Simulation summary

Fe3B [I-42m] was studied in SOGGA, where its density of states within about 0.4 eV of the Fermi energy equals 0.899 states/eV per atom, its spin polarisation near the Fermi level equals 1.06 % and its maximum site-projected spin moment equals 1.849 μB.
Ni6Ag2SnPb11 [Pm] was studied in HSE12, where its density of states within about 0.4 eV of the Fermi energy equals 0.361 states/eV per atom.
Ta2CrGe3C6 [P3m1] was studied in LDA, where its density of states within about 0.4 eV of the Fermi energy equals 0.393 states/eV per atom, its spin polarisation near the Fermi level equals 19.70 % and its maximum site-projected spin moment equals 1.745 μB.
BaCa2Zn11 [Immm] was studied in r²SCAN+SOC, where its density of states within about 0.4 eV of the Fermi energy equals 0.329 states/eV per atom.
Within AM05, Zr [Fm-3m] is found to have a density of states within about 0.4 eV of the Fermi energy of 1.420 states/eV per atom.
Within HSE06, Cu2CdSnS3Se [Cc] is found to have a density of states within about 0.4 eV of the Fermi energy of 0.151 states/eV per atom.
Within r²SCAN-L, Hf2TaZrS8 [P3m1] is found to have a density of states within about 0.4 eV of the Fermi energy of 0.246 states/eV per atom.
Y4PbPTe2 [Imma] was studied in HSE06, where its density of states within about 0.4 eV of the Fermi energy equals 0.234 states/eV per atom.
Y4Co2Sn5 [C2/m] (+1% biaxial strain in the (010) plane, other dimensions held) was studied in r2SCAN, where its density of states within about 0.4 eV of the Fermi energy equals 0.615 states/eV per atom, its elastic strain energy equals 2.722 meV per atom and its mean in-plane stress (negative in compression) equals 1.811 GPa.
La2NiGa10 [I4/mmm] (+3% (100) biaxial strain, out-of-plane dimension fixed) was studied in PBEsol, where its density of states within about 0.4 eV of the Fermi energy equals 0.299 states/eV per atom and its mean in-plane stress (negative in compression) equals 4.604 GPa.
Within HSE06, CoAl6Ge2 [P-62m] (P-62m ordering, 42% unlike pairs) is found to have a density of states within about 0.4 eV of the Fermi energy of 0.274 states/eV per atom.
Within r2SCAN, Nb4ZrB6 [Cmmm] is found to have a density of states within about 0.4 eV of the Fermi energy of 0.202 states/eV per atom.